## O4TaW (Cm, No. 8), neutral W-on-Ta antisite (WTa), 36-atom host supercell, chemical potentials taken from the elemental phases
rVV10 results
ΔEf: 1.0 eV

## Ti2MoFe (P4/mmm), (110) surface, 8.5 Å film
PBEsol results
average nearest-neighbor distance ⟨dNN⟩: 2.497 Å
distance between the top and bottom atomic planes of the slab: 6.473 Å
minimum distance between any two atoms: 2.399 Å

## Ga2InSb3(110) surface (C222_1, No. 20), thickness t = 12.0 Å
r2SCAN-L results
electronic DOS in a window of about ±0.2 eV centered on the Fermi energy: 0.403 states/eV per atom

## RhAl5 (I4/mcm), neutral Al vacancy (9-fold site), 48-atom cell
LDA results
electronic DOS in a window of about ±0.4 eV centered on the Fermi energy: 0.341 states/eV per atom